Simulation summary

Compound & System & Theory & Remark & Result \\
\hline
amorphous HfO2 surface with an OH density of 6.7 nm⁻² & reaction [C6H6N]* + HfCp(OMe)3 → OMe* + [C6H6N]Hf(C5H5)(OMe)2 (HfCp(OMe)3 = (cyclopentadienyl)trimethoxohafnium) at a full inhibitor layer of aniline (bound by aniline + OH* → C6H6N* + H2O; 4.2 per nm²), 1.19 nm² cell, gas at 10 Pa & transition-state theory on optB88-vdW//r2SCAN+rVV10 & not checked against measurements; one patch of a glass that a learned potential made; with estimated vibrations & Arrhenius activation energy of the reaction from the adsorbed state (250 °C) 1.58 eV; log10 of the rate constant of the reaction from the adsorbed state in s⁻¹ (250 °C) -7.8; log10 of the reverse rate constant in s⁻¹ (250 °C) -3.5; log10 of the reaction probability per collision (250 °C) -19.0 \\
pristine W(110) & tetrakis(dimethylamido)hafnium adsorbed on a full inhibitor layer of CF3C2H4SH (bound by CF3C2H4SH → C3H4SF3* + ½ H2; 6.1 per nm²), 1.48 nm² cell, gas at 10 Pa & transition-state theory on rev-vdW-DF2//r2SCAN+rVV10 & not checked against measurements; with estimated vibrations & log10 of the equilibrium fractional coverage by the intact molecule, ignoring reactions (250 °C) -11.2 \\